Simulation summary

α-Si3N4 (#159), uniaxial strain ∥ [1-100]: +1% by GFN1-xTB (tight binding) (remark: doubtful) => hole effective mass (harmonic mean over directions) 2.374 mₑ
Tl2LiFeF6 (P-3m1) by r²SCAN (remark: doubtful) => hole effective mass (harmonic mean over directions) 6.914 mₑ
In3GaSe4 (#156), ε = +1% along [0001], all other strain components zero by PBE+D3(BJ) => hole effective mass (harmonic mean over directions) 0.140 mₑ
sinoite (Si2N2O), (100) biaxial strain, ε = +2% by GGA-PBEsol => hole effective mass (harmonic mean over directions) 2.241 mₑ, energy difference ΔE with respect to the unstrained lattice 8.177 meV atom⁻¹, direction-averaged in-plane stress σ_ip (positive for tension) 5.683 GPa
LaScO3 (#156), under 1.5 GPa by GGA-PBEsol => hole effective mass (harmonic mean over directions) 2.044 mₑ
Y2ScInN4 (#10), -2.4% biaxial (001) strain at constant perpendicular cell length by r²SCAN => hole effective mass (harmonic mean over directions) 0.487 mₑ
WMoO6, two-dimensional (2D) nanosheet, +2.4% equibiaxial in-plane strain by GGA-PBEsol => hole effective mass (harmonic mean over directions) 1.273 mₑ, energy difference ΔE with respect to the unstrained lattice 11.34 meV atom⁻¹
NiTiO3 (#161) by GGA-PBEsol (remark: doubtful) => hole effective mass (harmonic mean over directions) 3.790 mₑ
MgCd2ZnS4 (P3m1) by mBJ => hole effective mass (harmonic mean over directions) 0.742 mₑ
Mg2Zn3O5 (#160), under 4 GPa by mBJ => hole effective mass (harmonic mean over directions) 1.418 mₑ
ZrTiO4 (P21/m) by r²SCAN (remark: doubtful: the cell's symmetry or starting geometry may have kept it from a lower structure) => hole effective mass (harmonic mean over directions) 2.138 mₑ
CdPbO2 (#99), under 1.5 GPa by GLLB-SC => hole effective mass (harmonic mean over directions) 0.610 mₑ
HfGeO4 (#115) by r2SCAN+rVV10 (remark: doubtful) => hole effective mass (harmonic mean over directions) 1.569 mₑ
Rb3Ge3Br2ClI6 (#8), (001) biaxial strain, ε = +1.5% by GGA-PBE => hole effective mass (harmonic mean over directions) 0.045 mₑ
Sc2GaAlO6 (Cm), +2.4% biaxial strain in the (100) plane by GGA-PBEsol (remark: doubtful) => hole effective mass (harmonic mean over directions) 2.432 mₑ
ZnCdHgSe3 (#156) by r²SCAN => hole effective mass (harmonic mean over directions) 0.130 mₑ, Voigt–Reuss–Hill shear modulus 17.47 GPa, E_Hill 47.31 GPa, elastic constant C11 79.19 GPa, elastic constant C12 39.65 GPa
TiSiO4 (#12), uniaxial strain ∥ [010]: +1.5% by r²SCAN => hole effective mass (harmonic mean over directions) 1.925 mₑ, energy difference ΔE with respect to the unstrained lattice 2.064 meV atom⁻¹, σ (uniaxial, tension positive) 4.715 GPa
BiSb3SeTe5 (#8) by r2SCAN+D3(BJ) => hole effective mass (harmonic mean over directions) 0.112 mₑ
Bi4Se3Te3 (#6), (001) biaxial strain, ε = +1% by PBE+D3 (remark: doubtful: the k-points may have missed a band edge, or a crossing of bands) => hole effective mass (harmonic mean over directions) 0.981 mₑ
Sb2Se3 (Pnma) by LDA => hole effective mass (harmonic mean over directions) 0.397 mₑ
RbLiTa2O6 (#25), ε = +2% along [100], all other strain components zero by optB88-vdW (remark: doubtful) => hole effective mass (harmonic mean over directions) 1.933 mₑ
ScIn3O6 (#8) by PW91 => hole effective mass (harmonic mean over directions) 2.463 mₑ
Mg3ZnO4 (#12), -3.6% biaxial (001) strain at constant perpendicular cell length by GGA-PBEsol (remark: doubtful) => hole effective mass (harmonic mean over directions) 1.496 mₑ
InGaS2, two-dimensional (2D) nanosheet, +2% equibiaxial in-plane strain by GGA-PBEsol (remark: doubtful) => hole effective mass (harmonic mean over directions) 3.506 mₑ
LuAgH2F2 (R3m) by LDA => hole effective mass (harmonic mean over directions) 0.498 mₑ
Ca4CCl4 (#139) by GGA-PBEsol (remark: doubtful) => hole effective mass (harmonic mean over directions) 0.416 mₑ
matlockite-type BaFCl (#129), under 2 GPa by rSCAN => hole effective mass (harmonic mean over directions) 1.496 mₑ
InAlN2 (#156), uniaxial strain ∥ [0001]: +1.5% by LDA => hole effective mass (harmonic mean over directions) 0.383 mₑ
BaSnHf2O6 (P4/mmm) by PW91 (remark: doubtful) => hole effective mass (harmonic mean over directions) 1.443 mₑ
GaB7N8 (#44), under 1 GPa by r2SCAN+D4 => hole effective mass (harmonic mean over directions) 0.783 mₑ
BaSrTi2O6 (#123), uniaxial strain ∥ [110]: -1.6% by GGA-PBEsol (remark: doubtful) => hole effective mass (harmonic mean over directions) 1.266 mₑ
brucite-type MnH2O2 by rev-vdW-DF2 (remark: not the ground state) => hole effective mass (harmonic mean over directions) 1.208 mₑ, Voigt–Reuss–Hill shear modulus 30.48 GPa, E_Hill 76.47 GPa, elastic constant C11 131.1 GPa, elastic constant C12 55.33 GPa, elastic constant C13 21.42 GPa